Simulation summary

When a Pd-on-Zn substitution (PdZn) in inverse spinel SnZn₂O₄ (P4₁22) (lattice site of multiplicity 4 and Wyckoff letter a, bonded to 6 O, bond lengths averaging 2.13 Å) is calculated with r2SCAN with HSE06 band edges (remark: a further charge may be stable), the highest stable charge is 2 e and the lowest stable charge is 0.00 e.
We ran DD-RSH-CAM on Mo on Al's site in rhombohedral LaAlO3 (R-3c) and found that its highest stable charge is 3 e and its lowest stable charge is -1 e.
We ran DD-RSH-CAM on Y on Mg's site in MgZnO2 (Pmc21) (an ordered alloy) (remark: a further charge may be stable; this method missed its lab check) and found that its highest stable charge is 1 e and its lowest stable charge is 0.00 e.
When an interstitial Cl atom (Clᵢ) in luzonite Ga₀.₇₅Al₀.₂₅As (P-43m) (ordered phase of the alloy) is calculated with r2SCAN with HSE06 band edges (remark: a lower state may be missing), the highest stable charge is 1 e and the lowest stable charge is -1 e.
When a Zr-on-Ga substitution (ZrGa) in tetragonal ordered Ga₀.₅Al₀.₅Sb (P-4m2) (ordered phase of the alloy) is calculated with r2SCAN+rVV10 with HSE06 band edges (remark: this method missed its lab check), the highest stable charge is 1 e and the lowest stable charge is 0.00 e.
When a vanadium-on-Sb substitution in stibnite (Sb₂S₃) (substitutional on Wyckoff letter c (multiplicity 4), sulfur coordination number 5, mean neighbour distance 2.70 Å) is calculated with hybrid DFT (HSE06) (remark: a charge may not be stable; a further charge may be stable; this method missed its lab check), the highest stable charge is 2 e and the lowest stable charge is -3 e.
When an interstitial Na atom (Naᵢ) in cubic ordered Ga₀.₂₅Al₀.₇₅P (P-43m) (ordered phase of the alloy) is calculated with DD-RSH-CAM (remark: a lower state may be missing; this method missed its lab check), the highest stable charge is 1 e and the lowest stable charge is 0.00 e.
When Re on Ta's site in ferroelectric LiTaO3 (R3c) is calculated with r2SCAN with HSE06 band edges (remark: a further charge may be stable), the highest stable charge is 2 e.
We ran r2SCAN+rVV10 with HSE06 band edges on an interstitial Pt atom (Ptᵢ) in gamma-InSe (remark: a lower state may be missing; a charge may not be stable) and found that its highest stable charge is 1 e and its lowest stable charge is 0.00 e.
When interstitial H in Ga7AlAs8 (F-43m) (an ordered alloy) is calculated with r2SCAN with HSE06 band edges (remark: a lower state may be missing), the highest stable charge is 1 e and the lowest stable charge is -1 e.
When Sb-for-S substitution in a freestanding 1T-phase ZrS₂ monolayer is calculated with dielectric-dependent range-separated hybrid r2SCAN (remark: a further charge may be stable), the highest stable charge is 2 e and the lowest stable charge is -1 e.
We ran DD-RSH-CAM on a K-on-Al substitution (KAl) in cubic ordered AlSb₀.₁₂₅As₀.₈₇₅ (F-43m) (ordered alloy, 16e, As×4 at 2.48 Å on average) (remark: a charge may not be stable) and found that its highest stable charge is 1 e.
When interstitial P in BiSbTe3 (P2/m) (an ordered alloy) is calculated with hybrid DFT (HSE06) (remark: a lower state may be missing; a charge may not be stable; a further charge may be stable; this method missed its lab check), the highest stable charge is 3 e and the lowest stable charge is -1 e.
We ran DD-RSH-CAM on an interstitial Au atom (Auᵢ) in cubic AlSb (F-43m) (remark: a lower state may be missing; this method missed its lab check) and found that its highest stable charge is 1 e and its lowest stable charge is -1 e.
When interstitial P in 4H-SiC (P63mc) is calculated with DD-RSH-CAM (remark: a lower state may be missing; the guest may have taken a host atom's site; a further charge may be stable; this method missed its lab check), the highest stable charge is 5 e.
When an interstitial Mn atom (Mnᵢ) in zinc-blende ZnS (F-43m) is calculated with hybrid DFT (HSE06) (remark: a lower state may be missing; a further charge may be stable; this method missed its lab check), the highest stable charge is 2 e and the lowest stable charge is 0.00 e.
When an Ag-on-Zr substitution (AgZr) in ordered Hf₀.₅Zr₀.₅O₂ (P-1) (ordered phase of the alloy) is calculated with hybrid DFT (HSE06), the highest stable charge is 1 e and the lowest stable charge is -3 e.
We ran r2SCAN+rVV10 with HSE06 band edges on Sb on S's site in Ge4Se3S (P-1) (an ordered alloy) (remark: a further charge may be stable; this method missed its lab check) and found that its highest stable charge is 0.00 e and its lowest stable charge is -1 e.
We ran hybrid DFT (HSE06) on an interstitial B atom (Bᵢ) in tetragonal ordered Mg₀.₅Zn₀.₅Se (P-4m2) (ordered phase of the alloy) (remark: a lower state may be missing; this method missed its lab check) and found that its highest stable charge is 3 e and its lowest stable charge is -1 e.
We ran hybrid DFT (HSE06) on interstitial K in tetragonal PbTiO3 (P4mm) (remark: a lower state may be missing; this method missed its lab check) and found that its highest stable charge is 1 e and its lowest stable charge is 0.00 e.
When a Sr-on-B substitution (SrB) in monoclinic Al₇BN₈ (Cm) (ordered phase of the alloy) is calculated with hybrid DFT (HSE06) (remark: not checked against measurements), the highest stable charge is 1 e and the lowest stable charge is -1 e.
When a P-on-Se substitution (PSe) in rhombohedral Bi₂Se₃ (R-3m) (substitutional on Wyckoff letter c (multiplicity 6), bismuth coordination number 3, mean neighbour distance 2.85 Å) is calculated with r2SCAN+rVV10 with HSE06 band edges (remark: a further charge may be stable; a charge may not be stable; this method missed its lab check), the highest stable charge is 5 e and the lowest stable charge is -1 e.
When an Y-on-Pb substitution (YPb) in rock-salt PbSe is calculated with hybrid DFT (HSE06) (remark: a further charge may be stable; this method missed its lab check), the highest stable charge is 1 e and the lowest stable charge is 0.00 e.
We ran DD-RSH-CAM on interstitial B in Mg3CdTe4 (P-43m) (an ordered alloy) (remark: a lower state may be missing; a further charge may be stable; this method missed its lab check) and found that its highest stable charge is 3 e.